According to HSE, Ga-site Ni (Ni_Ga) in MAX-phase V2GaC (substituted fraction x = 1/8) has a DOS within ~0.4 eV of E_F of 0.386 states/eV per atom.

According to r²SCAN, Pd-site Ni (Ni_Pd) (13-fold site) in Pd6CuSn2 (P4_2/mnm) (substituted fraction x = 1/24) has a DOS within ~0.4 eV of E_F of 0.391 states/eV per atom.

At the vdW-DF-cx level, S-site Cl (Cl_S) (site 1 of 3) in Ta4MoS3Se7 (Cm) (substituted fraction x = 1/9) (remark: doubtful: the cells may differ in a second way, such as a distortion that only some of them made, so their differences needn't come from the stated change) shows a DOS within ~0.4 eV of E_F of 0.524 states/eV per atom.

According to r²SCAN, Co-site Ni (Ni_Co) in Fe5CoPt4 (Pmmm) (substituted fraction x = 1/4) has a DOS within ~0.4 eV of E_F of 0.649 states/eV per atom, a DOS spin polarization near E_F of -61.93 %, a net magnetic moment of the simulation cell (spin only) of 75.13 μB and a maximum atom-resolved spin moment of 3.315 μB.

According to GGA-PBEsol, Mg7Al (I4/mmm) (remark: doubtful) has a DOS within ~0.4 eV of E_F of 0.451 states/eV per atom.

According to GGA-PBEsol, Hf6ZrCN6 (Cm) has a DOS within ~0.4 eV of E_F of 0.272 states/eV per atom.

At the SG4 level, V3FeN (Cmcm) shows a DOS within ~0.4 eV of E_F of 0.953 states/eV per atom.

At the HSE level, Fe-site Pb (Pb_Fe) (site 2 of 2) in hexagonal BaFeO3 (substituted fraction x = 1/6) shows a DOS within ~0.4 eV of E_F of 0.000 states/eV per atom, a net magnetic moment of the simulation cell (spin only) of 18 μB and a maximum atom-resolved spin moment of 4.018 μB.